Task: estimate the r2SCAN+rVV10 result for a surface Cu atom (bonded to 8 Cu, and to C and In of the adsorbate; 0.2 Å above the adsorbate-free surface's top heavy atom; one of 2 alike) beside reacted InMe3 (split into CH3In (on Cu) and 2 × CH3 (on Cu)) on bare Cu(100) (coverage 0.99 per nm²) (remark: other products may be lower).
Answer: shortest Cu–Cu bond length 2.43 Å, longest Cu–Cu bond length 2.65 Å, bond length between surface Cu and adsorbate C 2.09 Å and bond length between surface Cu and adsorbate In 2.83 Å